First-principles data

Calculations on Li4Sr3SnSiN6 [Cm] with DFT (PBEsol) yield a compression modulus of 83 GPa.
With DFT (PBEsol), we obtain for Ca3SnPb2Se6 [C2/m] a compression modulus of 53 GPa.
With MACE-MPA-0 (machine-learned potential), we obtain for MgHgSn2As4 [I-4] a compression modulus of 46 GPa.
Calculations on Co2FeGa [P4/mmm] with hybrid DFT (HSE06) yield a compression modulus of 120 GPa.
With PET-MAD-S 1.6 (machine-learned potential), we obtain for Cu3PS4 [P-43m] a compression modulus of 83 GPa.
With hybrid DFT (HSE06), we obtain for CaSWO6 [P3] a compression modulus of 54 GPa.
Calculations on NaAg2InCl6 [R3] with WC yield a compression modulus of 37 GPa.
With DFT (PBEsol), we obtain for Zn3Cd3SeTe5 [P3m1] a compression modulus of 46 GPa.
With DFT (PBEsol), we obtain for InB3N4 [P-4m2] a compression modulus of 292 GPa.
With MACE-MPA-0 (machine-learned potential), we obtain for Fe9AlZn2 [P-3m1] a compression modulus of 156 GPa.
Calculations on MgCuP [P4/nmm] with DFT (PBEsol) yield a compression modulus of 100 GPa.
Calculations on MgCdSi2Sb3As [P1] with DFT (PBEsol) yield a compression modulus of 52 GPa.
In the lab, CdO (Fm-3m) shows a bulk modulus of 140 GPa. With DFT (r2SCAN), we obtain for rocksalt CdO a compression modulus of 150 GPa.
Calculations on Al5P4Sb [I-4] with GFN1-xTB (tight binding) yield a compression modulus of 68 GPa.
Calculations on Li2AuAs [Cmcm] with DFT (PBEsol) yield a compression modulus of 44 GPa.
Calculations on Na2ScGaS4 [I-4] with PET-OMAD-S (machine-learned potential) yield a compression modulus of 28 GPa.
With MACE-MPA-0 (machine-learned potential), we obtain for ZnIn2S2TeSe [P1] a compression modulus of 33 GPa.
Calculations on SrZnOTe [P63mc] with DFT (PBEsol) yield a compression modulus of 51 GPa.
With DFT (PBEsol), we obtain for NaLiBr2 [P4/mmm] a compression modulus of 25 GPa.
With SevenNet-0 (machine-learned potential), we obtain for Mg2ZrAu4Ge [P4/mmm] a compression modulus of 109 GPa.
Calculations on MgZrGa2 [P4/mmm] with SOGGA yield a compression modulus of 96 GPa.
Calculations on NiCuSn4 [P4/mmm] with hybrid DFT (HSE06) yield a compression modulus of 79 GPa.
Calculations on KYSeS [C2/m] with PET-OMat-S (machine-learned potential) yield a compression modulus of 38 GPa.
Calculations on Sr2PdSe [R-3m] with MACE-MPA-0 (machine-learned potential) yield a compression modulus of 34 GPa.